Calculated properties

FrUZrTe<sub>5</sub> (Pmma) / r2SCAN+rVV10 / states at the Fermi level per eV per atom of its element (U 6d) 0.11 / states at the Fermi level per eV per atom of its element (U 5f) 1.06 / states at the Fermi level per eV per atom of its element (Zr 4d) 0.23 / states at the Fermi level per eV per atom of its element (Te 5s) 0.007 / states at the Fermi level per eV per atom of its element (Te 5p) 0.21
La<sub>4</sub>Bi<sub>2</sub>Sb (I-42d) / r2SCAN+rVV10 / states at the Fermi level per eV per atom of its element (La 5d) 1.35 / states at the Fermi level per eV per atom of its element (La 4f) 0.10 / states at the Fermi level per eV per atom of its element (Bi 6s) 0.008 / states at the Fermi level per eV per atom of its element (Bi 6p) 0.11 / states at the Fermi level per eV per atom of its element (Sb 5s) 0.008 / states at the Fermi level per eV per atom of its element (Sb 5p) 0.11
Sc<sub>6</sub>Ge<sub>2</sub>AsSe<sub>3</sub> (C2/m) / r2SCAN / states at the Fermi level per eV per atom of its element (Sc 3d) 0.32 / states at the Fermi level per eV per atom of its element (Ge 4s) 0.001 / states at the Fermi level per eV per atom of its element (Ge 4p) 0.079 / states at the Fermi level per eV per atom of its element (As 4s) 0.001 / states at the Fermi level per eV per atom of its element (As 4p) 0.042 / states at the Fermi level per eV per atom of its element (Se 4p) 0.039
NiPd4AlAs (P4/mmm) / r2SCAN / states at the Fermi level per eV per atom of its element (Ni 3d) 0.24 / states at the Fermi level per eV per atom of its element (Pd 4d) 0.11 / states at the Fermi level per eV per atom of its element (Al 3p) 0.090 / states at the Fermi level per eV per atom of its element (As 4s) 0.010 / states at the Fermi level per eV per atom of its element (As 4p) 0.25
BaZnIn2Ge (Imm2) / r2SCAN / states at the Fermi level per eV per atom of its element (Ba 5d) 0.20 / states at the Fermi level per eV per atom of its element (Zn 3d) 0.006 / states at the Fermi level per eV per atom of its element (In 5s) 0.047 / states at the Fermi level per eV per atom of its element (In 5p) 0.23 / states at the Fermi level per eV per atom of its element (Ge 4s) 0.042 / states at the Fermi level per eV per atom of its element (Ge 4p) 0.21
Sr2NiZn4Ga3 (P-4m2) / r2SCAN / states at the Fermi level per eV per atom of its element (Sr 4d) 0.43 / states at the Fermi level per eV per atom of its element (Ni 3d) 0.70 / states at the Fermi level per eV per atom of its element (Zn 3d) 0.013 / states at the Fermi level per eV per atom of its element (Ga 4s) 0.039 / states at the Fermi level per eV per atom of its element (Ga 4p) 0.55
Sr2ScPt4Si3 (P-4m2) / r2SCAN / states at the Fermi level per eV per atom of its element (Sr 4d) 0.34 / states at the Fermi level per eV per atom of its element (Sc 3d) 0.51 / states at the Fermi level per eV per atom of its element (Pt 5d) 0.24 / states at the Fermi level per eV per atom of its element (Si 3p) 0.39
Fe<sub>4</sub>Pt<sub>15</sub>Cu (P4/mmm) / r2SCAN / states at the Fermi level per eV per atom of its element (Fe 3d) 0.47 / states at the Fermi level per eV per atom of its element (Pt 5d) 0.79 / states at the Fermi level per eV per atom of its element (Cu 3d) 0.40
Y<sub>2</sub>NiPd (Pmn2<sub>1</sub>) / r2SCAN / states at the Fermi level per eV per atom of its element (Y 4d) 0.90 / states at the Fermi level per eV per atom of its element (Ni 3d) 0.31 / states at the Fermi level per eV per atom of its element (Pd 4d) 0.11
Ca<sub>3</sub>Pd<sub>2</sub>Al<sub>3</sub> (Pnma) / r2SCAN / states at the Fermi level per eV per atom of its element (Ca 3d) 0.37 / states at the Fermi level per eV per atom of its element (Pd 4d) 0.17 / states at the Fermi level per eV per atom of its element (Al 3p) 0.63
Ca<sub>13</sub>Ga<sub>14</sub> (C2/m) / r2SCAN / states at the Fermi level per eV per atom of its element (Ca 3d) 0.33 / states at the Fermi level per eV per atom of its element (Ga 4s) 0.020 / states at the Fermi level per eV per atom of its element (Ga 4p) 0.40
Mg<sub>6</sub>Ag<sub>5</sub>Ge (P2/m) / r2SCAN / states at the Fermi level per eV per atom of its element (Ag 4d) 0.028 / states at the Fermi level per eV per atom of its element (Ge 4s) 0.054 / states at the Fermi level per eV per atom of its element (Ge 4p) 0.48
AgAu<sub>6</sub> (R-3) / r2SCAN / states at the Fermi level per eV per atom of its element (Ag 4d) 0.044 / states at the Fermi level per eV per atom of its element (Au 5d) 0.081
Sc<sub>3</sub>OS (Cmcm) / r2SCAN / states at the Fermi level per eV per atom of its element (Sc 3d) 0.60 / states at the Fermi level per eV per atom of its element (O 2p) 0.052 / states at the Fermi level per eV per atom of its element (S 3p) 0.053
Ba<sub>3</sub>Nb<sub>2</sub>S<sub>7</sub> (I4/mmm) / r2SCAN+rVV10 / states at the Fermi level per eV per atom of its element (Ba 5d) 0.050 / states at the Fermi level per eV per atom of its element (Nb 4d) 0.92 / states at the Fermi level per eV per atom of its element (S 3p) 0.087
Sc4Ir2Cu3 (P-3m1) / r2SCAN / states at the Fermi level per eV per atom of its element (Sc 3d) 0.56 / states at the Fermi level per eV per atom of its element (Ir 5d) 0.21 / states at the Fermi level per eV per atom of its element (Cu 3d) 0.086